PBE run on TmYFe4Ge4 in P4/mmm finished: formation energy = -0.45 eV/atom
PBEsol run on Mg3ZnSe4 in Pm-3m finished: formation energy = -1.09 eV/atom